{"formula": "ScSr₂P₂", "sg": "No. 72", "xc": "r²SCAN+rVV10", "bulk resistivity times mean free path along the axis where the product is largest [×10⁻¹⁶ Ω m²]": 547}
{"formula": "GaIr₄La₂Si₃", "sg": "No. 115", "xc": "r2SCAN", "bulk resistivity times mean free path along the axis where the product is largest [×10⁻¹⁶ Ω m²]": 27.2}
{"formula": "Ru₂LaGeP", "sg": "No. 107", "xc": "r2SCAN", "bulk resistivity times mean free path along the axis where the product is largest [×10⁻¹⁶ Ω m²]": 24.3}
{"formula": "Co₅Ti₄Sc", "sg": "No. 123", "xc": "r2SCAN", "bulk resistivity times mean free path along the axis where the product is largest [×10⁻¹⁶ Ω m²]": 17.1, "spin polarization P of the electric current [%]": 66}
{"formula": "NiPrB₄", "sg": "No. 139", "xc": "r2SCAN", "bulk resistivity times mean free path along the axis where the product is largest [×10⁻¹⁶ Ω m²]": 23.1}
{"formula": "Tl3MnSn2Te6", "sg": "C2/m", "xc": "r²SCAN+rVV10", "bulk resistivity times mean free path along the axis where the product is largest [×10⁻¹⁶ Ω m²]": 34.5, "spin polarization P of the electric current [%]": 31}
{"formula": "InZrS2", "sg": "R-3m", "xc": "r²SCAN+rVV10", "bulk resistivity times mean free path along the axis where the product is largest [×10⁻¹⁶ Ω m²]": 56.9}
{"formula": "SnAg₂Se₂", "sg": "No. 15", "xc": "r²SCAN+rVV10", "bulk resistivity times mean free path along the axis where the product is largest [×10⁻¹⁶ Ω m²]": 944}
{"formula": "In₉Ni₂K", "sg": "No. 191", "xc": "r2SCAN", "bulk resistivity times mean free path along the axis where the product is largest [×10⁻¹⁶ Ω m²]": 29.4}
{"formula": "TiWIr6", "sg": "P-6m2", "xc": "r2SCAN", "bulk resistivity times mean free path along the axis where the product is largest [×10⁻¹⁶ Ω m²]": 16.0}
{"formula": "Ni₃Ca", "sg": "No. 166", "xc": "r2SCAN", "bulk resistivity times mean free path along the axis where the product is largest [×10⁻¹⁶ Ω m²]": 19.5, "spin polarization P of the electric current [%]": 14}
{"formula": "GaInPtCa", "sg": "No. 36", "xc": "r2SCAN", "bulk resistivity times mean free path along the axis where the product is largest [×10⁻¹⁶ Ω m²]": 19.7}
{"formula": "ZnZr₈", "sg": "No. 139", "xc": "r2SCAN", "bulk resistivity times mean free path along the axis where the product is largest [×10⁻¹⁶ Ω m²]": 18.1}
{"formula": "TaP", "sg": "No. 187", "xc": "r2SCAN", "bulk resistivity times mean free path along the axis where the product is largest [×10⁻¹⁶ Ω m²]": 61.4}
{"formula": "Ga₅Cu₃La₂", "sg": "No. 72", "xc": "r2SCAN", "bulk resistivity times mean free path along the axis where the product is largest [×10⁻¹⁶ Ω m²]": 17.4}
{"formula": "Pt₄Nd₃", "sg": "No. 148", "xc": "r2SCAN", "bulk resistivity times mean free path along the axis where the product is largest [×10⁻¹⁶ Ω m²]": 34.3}
{"formula": "Au₂Ba₃Sb₂", "sg": "No. 12", "xc": "r²SCAN+rVV10", "bulk resistivity times mean free path along the axis where the product is largest [×10⁻¹⁶ Ω m²]": 109}
{"formula": "Ca2LaSi4", "sg": "Immm", "xc": "r2SCAN", "bulk resistivity times mean free path along the axis where the product is largest [×10⁻¹⁶ Ω m²]": 34.8}
{"formula": "Y4ScIn3", "sg": "R-3m", "xc": "r2SCAN", "bulk resistivity times mean free path along the axis where the product is largest [×10⁻¹⁶ Ω m²]": 57.2}
{"formula": "RhScGe", "sg": "No. 62", "xc": "r2SCAN", "bulk resistivity times mean free path along the axis where the product is largest [×10⁻¹⁶ Ω m²]": 35.4}
{"formula": "Y₄CaSe₅", "sg": "No. 166", "xc": "r2SCAN", "bulk resistivity times mean free path along the axis where the product is largest [×10⁻¹⁶ Ω m²]": 78.0}
{"formula": "PtSi", "sg": "No. 194", "xc": "r2SCAN", "bulk resistivity times mean free path along the axis where the product is largest [×10⁻¹⁶ Ω m²]": 13.5}
{"formula": "SrSn3", "sg": "P4mm", "xc": "r2SCAN", "bulk resistivity times mean free path along the axis where the product is largest [×10⁻¹⁶ Ω m²]": 67.2}
{"formula": "ZnNi₁₆Ca₂", "sg": "No. 160", "xc": "r2SCAN", "bulk resistivity times mean free path along the axis where the product is largest [×10⁻¹⁶ Ω m²]": 17.3, "spin polarization P of the electric current [%]": 63}